Crystal  Space group  Case  Method  Remark  Result
Mg$_2$Ni$_2$Sc$_3$  Cmmm, orthorhombic  -  DFT (PBEsol)  -  D(E) averaged from about 0.2 eV below to about 0.2 eV above E$_F$ 0.845 states/eV per atom; electron spin polarization in an energy window around E$_F$ 5.31 %; maximum local spin moment 0.121 μ_B
AuCuIn  I4/mmm, tetragonal  -  HSE06 hybrid DFT  -  D(E) averaged from about 0.2 eV below to about 0.2 eV above E$_F$ 0.271 states/eV per atom
Ru2Rh2Co3  R3m  (11-20) surface, 6.5 Å film  DFT (PBEsol)  -  D(E) averaged from about 0.2 eV below to about 0.2 eV above E$_F$ 1.284 states/eV per atom; electron spin polarization in an energy window around E$_F$ -23.40 %; maximum local spin moment 1.968 μ_B
Co$_4$MnNi$_4$(100) surface  I4/mmm, tetragonal  d$_{slab}$ = 7.4 Å  HSE12  -  D(E) averaged from about 0.2 eV below to about 0.2 eV above E$_F$ 0.144 states/eV per atom; electron spin polarization in an energy window around E$_F$ 41.26 %; maximum local spin moment 3.924 μ_B
Fe$_4$Ge  -  (110) thin film, ≈9 Å thick, Fe → Os substitution at the outermost Fe sites  DFT (PBEsol)  -  D(E) averaged from about 0.2 eV below to about 0.2 eV above E$_F$ 1.166 states/eV per atom; electron spin polarization in an energy window around E$_F$ -0.76 %; maximum local spin moment 2.217 μ_B
Mg3Au2Zn2  Cmmm  -  HSE06 hybrid DFT  -  D(E) averaged from about 0.2 eV below to about 0.2 eV above E$_F$ 0.256 states/eV per atom
AuNb$_8$(100) surface  I4/mmm, tetragonal  d$_{slab}$ = 19.3 Å  SOGGA  -  D(E) averaged from about 0.2 eV below to about 0.2 eV above E$_F$ 1.080 states/eV per atom
CoCuNi$_2$(11-20) surface  R-3m, rhombohedral  d$_{slab}$ = 7.4 Å  HSE06 hybrid DFT  doubtful: the run may have ended in a false, metastable or unconverged electronic or spin state  D(E) averaged from about 0.2 eV below to about 0.2 eV above E$_F$ 0.229 states/eV per atom; electron spin polarization in an energy window around E$_F$ 7.21 %; maximum local spin moment 2.279 μ_B
Fe$_8$Pt(100) surface  I4/mmm, tetragonal  d$_{slab}$ = 8.6 Å  HSE06 hybrid DFT  -  D(E) averaged from about 0.2 eV below to about 0.2 eV above E$_F$ 0.297 states/eV per atom; electron spin polarization in an energy window around E$_F$ -20.02 %; maximum local spin moment 3.331 μ_B
TiV2  I4/mmm  (110) surface, 6.4 Å film  HSE06 hybrid DFT  -  D(E) averaged from about 0.2 eV below to about 0.2 eV above E$_F$ 1.109 states/eV per atom
CoPt$_2$(001) surface  Cmcm, orthorhombic  d$_{slab}$ = 5.7 Å  r2SCAN meta-GGA  -  D(E) averaged from about 0.2 eV below to about 0.2 eV above E$_F$ 0.910 states/eV per atom; electron spin polarization in an energy window around E$_F$ -39.31 %; maximum local spin moment 2.262 μ_B
Ag$_3$Ga$_2$  -  (0001) thin film, ≈11 Å thick, Ga → Sn substitution at the outermost Ga sites  DFT (PBEsol)  doubtful: the cells may differ in a second way, such as a distortion that only some of them made, so their differences needn't come from the stated change  D(E) averaged from about 0.2 eV below to about 0.2 eV above E$_F$ 0.362 states/eV per atom
AgPd$_4$Sn  -  (100) thin film, roughly 8 angstroms thick, using the ordered phase's crystallographic axes, outermost palladium atoms replaced by nickel  HSE12  -  D(E) averaged from about 0.2 eV below to about 0.2 eV above E$_F$ 0.216 states/eV per atom; electron spin polarization in an energy window around E$_F$ 20.30 %; maximum local spin moment 0.967 μ_B
MoPdTiZr  F-43m, cubic  -  mBEEF  -  D(E) averaged from about 0.2 eV below to about 0.2 eV above E$_F$ 0.430 states/eV per atom; average Fermi velocity 3.701 10⁵ m/s
HfNiRhZn(100) surface  I-4m2, tetragonal  d$_{slab}$ = 6.0 Å  r2SCAN meta-GGA  -  D(E) averaged from about 0.2 eV below to about 0.2 eV above E$_F$ 0.684 states/eV per atom
NiSe  -  (110) film, about 9 Å thick, with S for the outermost Se  r2SCAN meta-GGA  -  D(E) averaged from about 0.2 eV below to about 0.2 eV above E$_F$ 0.893 states/eV per atom
Rh$_3$W(100) surface  Pmmn, orthorhombic  d$_{slab}$ = 4.3 Å  HSE06 hybrid DFT  -  D(E) averaged from about 0.2 eV below to about 0.2 eV above E$_F$ 0.768 states/eV per atom
tellurium(001) surface  Pm-3m, cubic  d$_{slab}$ = 16.2 Å  HSE06 hybrid DFT  -  D(E) averaged from about 0.2 eV below to about 0.2 eV above E$_F$ 0.566 states/eV per atom
Zr2TiNbN4  P4mm  -  HSE06 hybrid DFT  -  D(E) averaged from about 0.2 eV below to about 0.2 eV above E$_F$ 0.320 states/eV per atom
CuSr$_2$  I4/mmm, tetragonal  -  DFT (PBEsol)  -  D(E) averaged from about 0.2 eV below to about 0.2 eV above E$_F$ 0.989 states/eV per atom; average Fermi velocity 3.885 10⁵ m/s; G$_H$ 12.41 GPa; E$_{Hill}$ 31.24 GPa; elastic tensor component C$_{11}$ 48.65 GPa; elastic tensor component C$_{12}$ 8.73 GPa
CdSnZn2Te4  C2/m  (100) surface, 13.7 Å film  HSE06 hybrid DFT  -  D(E) averaged from about 0.2 eV below to about 0.2 eV above E$_F$ 0.118 states/eV per atom
Ni$_5$Pt$_4$(100) surface  I4/mmm, tetragonal  d$_{slab}$ = 7.8 Å  DFT (PBEsol)  -  D(E) averaged from about 0.2 eV below to about 0.2 eV above E$_F$ 1.659 states/eV per atom; electron spin polarization in an energy window around E$_F$ -60.64 %; maximum local spin moment 0.878 μ_B
CoInTi$_2$  C2/m, monoclinic  -  BEEF-vdW  -  D(E) averaged from about 0.2 eV below to about 0.2 eV above E$_F$ 0.895 states/eV per atom
CoNi(100) surface  Pnma, orthorhombic  d$_{slab}$ = 8.5 Å  r2SCAN meta-GGA  -  D(E) averaged from about 0.2 eV below to about 0.2 eV above E$_F$ 0.754 states/eV per atom; electron spin polarization in an energy window around E$_F$ -65.36 %; maximum local spin moment 2.109 μ_B